First-principles data

Formula & Case & Method & Remark & Result \\
\hline
low-cristobalite SiO$_{2}$(101) with 4.9 single silanol groups per square nanometre & reaction O-AlMe2* + O3 → O-AlMe(CH2-OOOH)* (oxidant's insertion; following O-H* + AlMe3 → O-AlMe2* + CH4; the grafted Al is bonded to one O and one OH of the surface), surface supercell of 1.63 nm² & r2SCAN+rVV10 & not checked against measurements; a lower path may exist; one determinant describes ozone poorly & ΔE‡ (from the adsorbed state) 0.50 eV; transition-state energy relative to the separated reactants 0.04 eV; ΔE‡_rev 1.96 eV \\
Si(100) (2×1) reconstructed surface with every dimer atom capped by one H & reaction [C4H9O3P]H* + Hf(NMe2)4 → [C4H9O3P]Hf(NMe2)3* + HNMe2 (Hf(NMe2)4 = tetrakis(dimethylamido)hafnium) at a full inhibitor layer of butylphosphonic acid (bound by BuPO3H2 + H* → PC4H10O3* + H2; 5.1 per nm²), 1.18 nm² supercell, gas pressure 10 Pa & transition-state theory on optB88-vdW//r2SCAN+rVV10 & not checked against measurements; from a constrained structure, not a true saddle; with estimated vibrations & Arrhenius activation energy of the reaction from the adsorbed state at 250 °C 4.53 eV; log10[k(250 °C)/s⁻¹] for the adsorbed precursor state reacting -33.8; log10 of the reactive sticking coefficient at 250 °C -43.4 \\